Computed values

When an O atom (of a hydroxyl; neighbours In at 2.07 Å (which has 5 O), In at 2.14 Å (6 O); H at 0.976 Å; 0.98 Å from the defect) at interstitial H (charge +1; as a hydroxyl; nearest metals In at 2.6 Å, Ga at 2.6 Å, In at 2.8 Å, In at 3.1 Å and In at 3.1 Å) in amorphous 3:2:1 indium-gallium-zinc oxide is calculated with r2SCAN ΔSCF (remark: a learned potential made the glass; includes a lasting rearrangement of the glass; without the cell's charged background, about 0.2 eV higher per unit of positive charge), the core-level O 1s binding-energy shift (relative to its element's mean in the defect-free film) is 1.11 eV.
We ran r2SCAN ΔSCF on r2SCAN+rVV10 geometries on an O atom (in C4H9O; bonded to C, and to Si of the surface) of reacted butanal (turned into C4H9O (with H from the slab, on Si)) on hydrogen-passivated Si0.5Ge0.5(100)-2×1 surface (one H on each dimer atom) (coverage 0.82 per nm²) (remark: not checked against measurements; one random arrangement of the alloy; other products may be lower) and found that its core-level O 1s binding-energy shift (relative to O bonded to C in gaseous butanal) is -1.99 eV, its initial-state part of the O 1s shift (relative to O bonded to C in gaseous butanal) is 0.41 eV and its final-state (screening) part of the O 1s shift (relative to O bonded to C in gaseous butanal) is -2.40 eV.
When a surface O atom (bonded to H and 3 La; 0.2 Å below the adsorbate-free surface's top heavy atom) beside the adsorbed product of the step O-H* + MoO2Cl2 → O-MoO2Cl* + HCl on hydroxylated (0001) slab of hexagonal La2O3 (OH coverage: 10.0 nm⁻²) (coverage 0.83 per nm²) is calculated with r2SCAN ΔSCF on r2SCAN+rVV10 geometries (remark: its lab check passed, but had no case like this; one of several forms of this termination; the surface is metastable, as it has a lower form; the substrate's O line converged slowly; the product may have lower forms; a little less sure, as it converged slowly), the core-level O 1s binding-energy shift (relative to the substrate's own line) is 2.26 eV and the final-state (screening) part of the O 1s shift (relative to the substrate's own line) is 1.41 eV.
We ran r2SCAN ΔSCF on HSE06 geometries on an O atom (bonded to 2 Si at 1.57 to 1.81 Å with an angle of 153°; 0.0 Å from the defect's centre; 3.1 Å into the amorphous SiO2 from the interface) at an O dangling bond (backed by one Si) (charge -1; 3.1 Å into the amorphous SiO2 from the interface) in a stack of model structure 4 for the SiO2-on-Si(001) system (remark: atoms' shifts narrowly missed their lab check; one small model of the interface) and found that its core-level O 1s binding-energy shift (relative to the same atom without the defect) is -2.62 eV.
We ran HSE06 ΔSCF on r2SCAN+rVV10 geometries on an O atom (bonded to C, and to Si of the surface; O-C 1.20 Å, O-surface Si 1.95 Å) of intact adsorbed Cr(CO)6 on bare Si(100), with buckled dimers (p(2×2)) (coverage 0.85 per nm²) (remark: not checked against measurements; less sure, as electrons probably drifted into a level that the hole pulls down) and found that its core-level O 1s binding-energy shift (relative to O bonded to C in gaseous Cr(CO)6) is -1.19 eV.
We ran PBEsol ΔSCF on HSE06 geometries on an O atom (bonded to 4 Hf at 2.11 to 2.52 Å; 2.5 Å from the defect's centre; 2.6 Å into the monoclinic HfO2 from the interface) at an O vacancy (charge 0; 1.5 Å into the monoclinic HfO2 from the interface) in a stack of monoclinic HfO2(001) on amorphous SiO2 (remark: atoms' shifts narrowly missed their lab check; one small model of the interface) and found that its core-level O 1s binding-energy shift (relative to the mean line inside the monoclinic HfO2 without the defect) is 0.28 eV, its initial-state part of the O 1s shift (relative to the mean line inside the monoclinic HfO2 without the defect) is 0.42 eV and its final-state (screening) part of the O 1s shift (relative to the mean line inside the monoclinic HfO2 without the defect) is -0.14 eV.
We ran r2SCAN ΔSCF on an O atom (bonded to 3 Hf at 2.04 to 2.18 Å; 2.5 Å from the defect's centre; 4.4 Å into the amorphous HfO2 from the electrode's outer plane) at interstitial O (4.3 Å into the amorphous HfO2 from the electrode's outer plane) in a stack of amorphous HfO2 sandwiched between TiN(001) electrodes with 5.2 additional O atoms/nm² (remark: atoms' shifts narrowly missed their lab check; one small model of the interface; the stack has a lower, rebuilt form; includes a wider rearrangement of the stack; atoms move off their sites) and found that its core-level O 1s binding-energy shift (relative to the same atom without the defect) is -0.78 eV.
When an O atom (bonded to 3 Al at 1.82 to 1.95 Å; 5.2 Å from the defect's centre; 3.3 Å into the amorphous Al2O3 from the interface at the Ga face (0001) of Al0.25Ga0.75N) at an O vacancy (charge +2; 4.8 Å into the amorphous Al2O3 from the interface at the Ga face (0001) of Al0.25Ga0.75N) in a stack of Al2O3 on Al0.25Ga0.75N(0001) is calculated with PBEsol ΔSCF on HSE06 geometries (remark: atoms' shifts narrowly missed their lab check; one small model of the interface; the glass has partly ordered; includes a wider rearrangement of the stack), the core-level O 1s binding-energy shift (relative to the mean line inside the amorphous Al2O3 without the defect) is 0.86 eV, the initial-state part of the O 1s shift (relative to the mean line inside the amorphous Al2O3 without the defect) is 1.03 eV and the final-state (screening) part of the O 1s shift (relative to the mean line inside the amorphous Al2O3 without the defect) is -0.17 eV.